Simulation summary

compound & system & functional & remark & result \\
\hline
(V_N + 2H) defect near the interface of Al$_{2}$O$_{3}$ with the Al$_{0.25}$Ga$_{0.75}$N(0001) substrate & 1.5 Å into the Al0.25Ga0.75N from interface 1, the Ga face, (0001), of Al0.25Ga0.75N against Al2O3 & r²SCAN & one site in one model; a metastable level in HSE06; its depth differs with its charge; the same calculation in HSE06 missed its lab check & ε(+3/+2) − E$_{VBM}$, Al$_{0.25}$Ga$_{0.75}$N 1.99 eV; ε(+2/+1) − E$_{VBM}$, Al$_{0.25}$Ga$_{0.75}$N 1.04 eV \\
near-interface Ga vacancy, SiO$_{2}$ on the polar faces of Al$_{0.25}$Ga$_{0.75}$N & 5.8 Å into the Al0.25Ga0.75N from interface 1, the metal face, (0001), of Al0.25Ga0.75N against SiO2, at a site bonded to 4 N & HSE06 & one site in one model; the defect moves or rebonds away from this site; includes a wider rearrangement of the stack; not converged with the cell's size; an unsure charge correction; this method missed its lab check & ε(+4/+3) − E$_{VBM}$, Al$_{0.25}$Ga$_{0.75}$N 0.28 eV; CTL (+4/+3) depth below the Al$_{0.25}$Ga$_{0.75}$N CBM 3.44 eV; E$_{t}$ − E$_{v}$ (+4/+3), a-SiO$_{2}$ 1.18 eV; E$_{CBM}$(a-SiO$_{2}$) − ε(+4/+3) 6.30 eV; ε(+3/0) − E$_{VBM}$, Al$_{0.25}$Ga$_{0.75}$N 0.99 eV; CTL (+3/0) depth below the Al$_{0.25}$Ga$_{0.75}$N CBM 2.73 eV \\